| Crystal | Space group | Functional | ε1 at 633 nm | Imaginary part of the dielectric function at 633 nm |
|---|---|---|---|---|
| NbVPd2 | P4/mmm, #123 | r²SCAN | -7.4 | 25 |
| BaSc4S6 | Cmcm, #63 | r²SCAN | 3.7 | 1.7 |